Computed values

| crystal | symmetry | case | functional | remark | result |
|---|---|---|---|---|---|
| Na2BrCl | P4/mmm | (110) surface, 5.8 Å film | PBE+D3(BJ) | doubtful: it includes the strain energy of another functional's geometry | surface energy 0.26 J/m2 |
| ZrTi2N3 | Immm | (010) surface, 6.5 Å film | GGA-PBE | - | density of states within about 0.2 eV of the Fermi level 0.369 states/eV per atom |
| rhombohedral GdYSb$_2$ | No. 166 | neutral Gd antisite on the Y site (Gd$_{\mathrm{Y}}$), 28-atom host supercell | r²SCAN | - | density of states within about 0.4 eV of the Fermi level 0.121 states/eV per atom; spin polarisation near the Fermi level 12.80 %; net spin moment of the cell 56.23 μB; largest spin moment on one atom 7.068 μB |
| monoclinic Au$_2$Cu$_3$(0 0 1) slab | No. 12 | film 5.6 angstroms in thickness | GGA-PBEsol | - | work function 4.73 eV |
| orthorhombic Hf$_2$Ti$_2$NbN$_5$ | No. 44 | - | GGA-PBEsol | - | volume 10.5 Å³/atom |
| monoclinic Sn$_3$Ge$_5$S$_3$Se$_5$ | No. 6 | isolated sheet, 2-layer stack | rev-vdW-DF2 | - | electron effective mass 0.25 m_e |
| diamond cubic Si | Fd-3m | (001) surface, 10.9 Å film, hydrogen-capped | GGA-PBE | - | electron affinity 3.78 eV |
| Nb2VN3 | Pmn21 | (100) surface, 5.8 Å film | GGA-PBE | - | mean distance to the nearest neighbour 2.044 Å; distance between the film's outermost nuclei 4.282 Å; shortest distance between two atoms 1.942 Å |